First-principles data

When Sb4S3 (space group R-3m, rhombohedral) is calculated with r2SCAN+rVV10, the shear elastic modulus is 19.2 GPa, the E is 48.7 GPa, the ν is 0.27, the ρ_calc is 5.23 g/cm³, the bulk modulus B is 28.7 GPa and the A^U is 2.0.

We ran r2SCAN+rVV10 on ThSnTe3 (space group P2_1/m, monoclinic) and found that its electron effective mass m* is 1.00 mₑ.

We ran r2SCAN+U on Mn5OF11 (space group P1, triclinic) and found that its C11 is 50.8 GPa, its C12 is 25.7 GPa, its C13 is 12.1 GPa, its C22 is 78.2 GPa, its C23 is 27.3 GPa and its C33 is 45.9 GPa.

When Y5TiAs6 (space group C2/m, monoclinic) is calculated with r²SCAN, the shortest Ti–As bond length is 2.72 Å and the shortest Y–As bond length is 2.86 Å.

We ran r²SCAN on MgAg3Zn4 (space group Immm, orthorhombic) and found that its plasma frequency ωp is 8.51 eV, its root mean square (RMS) electron velocity on the Fermi surface is 13.3 ×10⁵ m/s, its product of resistivity and mean free path is 9.37 ×10⁻¹⁶ Ω m², its ωp,min is 8.31 eV, its maximum plasma frequency is 8.78 eV and its ρ0λ along the best axis is 8.88 ×10⁻¹⁶ Ω m².

When K3UCl6 (space group P2_1/c, monoclinic) is calculated with r2SCAN+U, the magnetic moment is 0.30 μB/atom.

We ran r²SCAN on Y2Fe2Rh2IrB4 (space group Fmmm, orthorhombic) and found that its N(EF) is 0.36 per eV per atom.

We ran r²SCAN on LuNbOs2 (space group P4/mmm, tetragonal) and found that its N(EF) is 0.18 per eV per atom.